Computed values

[DFT-LDA] LiScBaSSe2 (space group No. 63), +2% (100) biaxial strain: computed band gap = 1.1 eV
[SCAN] W2Ta3 (space group No. 166): computed band gap = 0.0 eV
[DFT-LDA] HgCd5S5Se (space group No. 156) (remark: doubtful: the gap is so narrow that the bands may be crossed or inverted): computed band gap = 0.1 eV
[HSE12s] InGa5Sb6 (space group P3m1), -3% biaxial strain in the (10-10) plane, other dimensions held: computed band gap = 0.3 eV
[HSE06+D3(BJ)] O3-cobalt dioxide (remark: doubtful): computed band gap = 2.4 eV
[HSE] GaBiAg2O4 (space group No. 164): computed band gap = 1.5 eV
[HSE] Zn6CoSr (space group No. 123): computed band gap = 0.0 eV
[BLYP] HfPbO4 (space group P-421m): computed band gap = 0.4 eV
[HSE] Ir2C (space group Pnnm): computed band gap = 0.0 eV
[DD-PBE0] BiTlAg2I4Br2 (space group No. 1), cell parameters taken from Na2TlBiI4Br2: computed band gap = 3.3 eV
[GGA-PBEsol] SnIn6ZnN8 (space group No. 111): computed band gap = 0.0 eV
[WC] V2Pd5Pt (space group I4/mmm) (remark: not the ground state): computed band gap = 0.0 eV